{"formula": "tetragonal Ca₈AsP₅", "sg": "I4̄", "xc": "hybrid DFT (HSE06)", "calculated energy band gap [eV]": 0.00}
{"formula": "monoclinic C₁₃H₁₅Cl₂NO", "sg": "P2₁", "xc": "r²SCAN+rVV10", "atomic volume [Å³ per atom]": 9.6}
{"formula": "monoclinic KMnSn₃O₈", "sg": "Cm", "xc": "r²SCAN+U", "electron effective mass along [010] [m0]": 0.71, "electron effective mass me* at 21° from the (001) normal [m0]": 1.0, "electron effective mass in a direction tilted 21 degrees from the a axis [m0]": 1.4}
{"formula": "monoclinic C₂HAgN₄O₂", "sg": "P2₁/c", "xc": "r²SCAN+rVV10", "hole effective mass along b [m0]": 4.9, "hole band mass in a direction inclined at 2° to [001] [m0]": 5.4, "mh at 2° to the (100) plane normal [m0]": 30}
{"formula": "Sc3ZrCu2", "sg": "P4mm", "xc": "DFT (r2SCAN)", "⟨V_Bader⟩(Sc) [Å³]": 14.7, "⟨V_Bader⟩(Zr) [Å³]": 23.7, "⟨V_Bader⟩(Cu) [Å³]": 23.6}
{"formula": "monoclinic Ca₂Rh₂ZnSn₃", "sg": "Cm", "xc": "DFT (r2SCAN)", "mean Bader charge on calcium atoms [e]": 1.38, "mean Bader charge on rhodium atoms [e]": -1.19, "mean Bader charge on zinc atoms [e]": -0.02, "mean Bader charge on tin atoms [e]": -0.12}
{"formula": "K2MgSnO4", "sg": "I-4", "xc": "DFT (r2SCAN)", "atomic volume [Å³ per atom]": 16.8}
{"formula": "blue gold (AuIn₂)", "xc": "DFT (r2SCAN)", "compression modulus [GPa]": 68}
{"formula": "orthorhombic Sr₂PdPtZn", "sg": "Imm2", "xc": "DFT (r2SCAN)", "mean Bader charge on strontium atoms [e]": 1.31, "mean Bader charge on palladium atoms [e]": -1.04, "mean Bader charge on platinum atoms [e]": -1.50, "mean Bader charge on zinc atoms [e]": -0.07}
{"formula": "cubic LaAgAu₄", "sg": "F4̄3m", "xc": "DFT (r2SCAN)", "optical reflectivity R at 450 nm [%]": 51, "optical reflectivity R at 550 nm [%]": 52, "optical reflectivity R at 633 nm [%]": 54, "optical reflectivity R at 650 nm [%]": 54}
{"formula": "RbAgSeCl6", "sg": "P312", "xc": "r²SCAN + spin-orbit coupling", "valence-band spin splitting [meV]": 17, "coefficient α of the SOC-induced valence-band spin splitting [eV Å]": 0.12, "CB spin splitting [meV]": 180}
{"formula": "hexagonal Ce₃CoAlS₇", "sg": "P6₃", "xc": "hybrid DFT (HSE06)", "calculated energy band gap [eV]": 1.80}
{"formula": "CuPdSbS3", "sg": "P212121", "xc": "DFT (r2SCAN)", "B/G": 2.29, "vl [km/s]": 4.02, "transverse acoustic velocity [km/s]": 2.11, "average sound velocity [km/s]": 2.36, "Debye temperature TD [K]": 259, "κ_min [W/m·K]": 0.62}
{"formula": "monoclinic TlCdCl₂F", "sg": "P2₁/m", "xc": "hybrid DFT (HSE06)", "calculated energy band gap [eV]": 4.62}
{"formula": "tetragonal Y₂ZrIn", "sg": "P4/mmm", "xc": "DFT (r2SCAN)", "atomic volume [Å³ per atom]": 26.8}
{"formula": "monoclinic PbAlBrCl₄", "sg": "C2/m", "xc": "hybrid DFT (HSE06)", "calculated direct band gap [eV]": 4.83, "calculated energy gap including spin-orbit interaction [eV]": 4.09, "calculated SOC-corrected minimum direct gap [eV]": 4.13}
{"formula": "orthorhombic cesium perchlorate", "sg": "Pnma", "xc": "DFT (r2SCAN)", "Cl quadrupolar coupling constant CQ (absolute value) [MHz]": 0.577, "highest nuclear quadrupole resonance frequency of chlorine [MHz]": 0.315}
{"formula": "Cs3Tb2Br9", "sg": "R-3c", "xc": "r²SCAN+rVV10", "second-order elastic constant C11 [GPa]": 31.0, "second-order elastic constant C12 [GPa]": 11.1, "second-order elastic constant C13 [GPa]": 8.8, "second-order elastic constant C33 [GPa]": 27.5, "second-order elastic constant C44 [GPa]": 5.4, "second-order elastic constant C14 [GPa]": 0.1}
{"formula": "tetragonal Ba₂ScO₃Cl", "sg": "P4/nmm", "xc": "DFT (r2SCAN)", "conduction-band effective mass [m0]": 0.66}
{"formula": "rhombohedral HgVF₆", "sg": "R3̄", "xc": "DFT (r2SCAN)", "compression modulus [GPa]": 23}
{"formula": "tetragonal ScMg₂", "sg": "I4₁/amd", "xc": "DFT (r2SCAN)", "first-neighbor distance r(Sc–Mg) [Å]": 3.17, "Mg–Mg nearest-neighbor distance [Å]": 3.18}
{"formula": "TiAgB", "sg": "P-3m1", "xc": "DFT (r2SCAN)", "remark": "metallic, and in good metals electrons carry most of the heat", "B/G": 1.74, "vl [km/s]": 5.91, "transverse acoustic velocity [km/s]": 3.37, "average sound velocity [km/s]": 3.75, "Debye temperature TD [K]": 473, "κ_min [W/m·K]": 1.3}
{"formula": "rhombohedral LiNd₂FeO₆", "sg": "R3̄", "xc": "r²SCAN+U", "effective mass of electrons in the (001) plane [m0]": 4.0, "electron mass parallel to the c-axis [m0]": 2.0}
{"formula": "TlYMgBr6", "sg": "P-31c", "xc": "r²SCAN+rVV10", "first-neighbor distance r(Mg–Br) [Å]": 2.68, "first-neighbor distance r(Y–Br) [Å]": 2.79, "first-neighbor distance r(Tl–Br) [Å]": 3.26}
{"formula": "triclinic C₁₅H₁₁NO₂", "sg": "P1̄", "xc": "r²SCAN+rVV10", "first-neighbor distance r(C–H) [Å]": 1.08, "first-neighbor distance r(C–O) [Å]": 1.21, "C–C nearest-neighbor distance [Å]": 1.38, "first-neighbor distance r(C–N) [Å]": 1.39}
{"formula": "triclinic C₈H₆CrO₄", "sg": "P1̄", "xc": "r²SCAN+rVV10", "mean Bader charge on chromium atoms [e]": 1.24, "mean Bader charge on hydrogen atoms [e]": 0.09, "mean Bader charge on carbon atoms [e]": 0.39, "mean Bader charge on oxygen atoms [e]": -1.22}
{"formula": "LiVMoO6", "sg": "Cm", "xc": "r²SCAN shifted to the HSE06 gap", "long-wavelength limit of the optical refractive index n∞": 2.18, "ε∞": 4.76, "refractive index n (λ = 589 nm)": 2.26, "static electronic birefringence": 0.244, "birefringence at a wavelength of 589 nm": 0.266, "Abbe number": 21}
{"formula": "monoclinic NdEr₃S₆", "sg": "P2₁/m", "xc": "r²SCAN shifted to the HSE06 gap", "remark": "4f levels left out", "calculated energy difference ΔE (absorption onset minus band gap) [eV]": 0.68, "photon energy hν at the 10 per micron onset of direct absorption [eV]": 3.84, "α_direct at λ = 589 nm [per μm]": 0.047, "ideal solar conversion efficiency of a 0.5 micron thick PV cell without phonon-assisted absorption [%]": 10.0}
{"formula": "rhombohedral Ra₃Yb₄O₉", "sg": "R32", "xc": "hybrid DFT (HSE06)", "calculated direct band gap [eV]": 4.25}
{"formula": "Sr2Pt3Ga4Sn", "sg": "P-4m2", "xc": "DFT (r2SCAN)", "DOS(EF) [per eV per atom]": 0.46}
{"formula": "Rb2LiVO4", "sg": "Cmc21", "xc": "DFT (r2SCAN)", "mean Bader charge on rubidium atoms [e]": 0.86, "mean Bader charge on lithium atoms [e]": 0.89, "mean Bader charge on vanadium atoms [e]": 2.20, "mean Bader charge on oxygen atoms [e]": -1.21}
{"formula": "YMg11Al", "sg": "C2/m", "xc": "DFT (r2SCAN)", "optical reflectivity R at 450 nm [%]": 81, "optical reflectivity R at 550 nm [%]": 79, "optical reflectivity R at 633 nm [%]": 79, "optical reflectivity R at 650 nm [%]": 79}